Simulation summary

We ran r2SCAN ΔSCF on r2SCAN+rVV10 geometries on an F atom (in F5W; bonded to W; one of 2 alike) of reacted WF6 (split into F5W (on Al and Ni) and F (on Al)) on pristine NiAl(110) (coverage 1.08 per nm²) (remark: its lab check passed, but had no case like this; other products may be lower) and found that its core-level F 1s binding energy (from the Fermi level, calibrated to one measured line) is 684.46 eV.
When tetragonal (P42/nmc) ZrO2 with In on 3.12% of the cation sites and Ta on 3.12% of the cation sites (stress-free, one quasi-random Zr30InTaO64 cell) is calculated with DFT (r2SCAN) (remark: the same calculation in r2SCAN+rVV10 missed its lab check; functionals disagree widely), the mean static permittivity (at fixed strain) is 78.7, the lowest principal static permittivity (at fixed strain) is 18.6, the middle principal static permittivity (at fixed strain) is 100.6 and the highest principal static permittivity (at fixed strain) is 116.9.
When the gas-phase dissociative ionization e⁻ + IrH(CO)4 → IrH(CO)3 + CO⁺ + 2 e⁻ is calculated with ωB97M-V//ωB97X-D3(BJ) (remark: not checked against measurements), the thermochemical threshold energy at 0 K is 15.34 eV.
We ran optB88-vdW//rev-vdW-DF2 on the CH₃C(O)₂CC(CH₂)O* fragmentation step giving CH₃C(O)O* + CH₂C(C)O* on an Mo(111) slab (remark: the same calculation in rev-vdW-DF2 missed its lab check) and found that its activation barrier from the adsorbed reactant is 0.52 eV.